Simulation summary

Ta2PtPd (space group Cmmm), +1.5% biaxial strain in the (001) plane | HSEsol (remark: doubtful) | strain energy per atom 12.00 meV atom⁻¹
rhombohedral B2Ga3P5 (space group R3m) | PBEsol | bulk modulus B0 105 GPa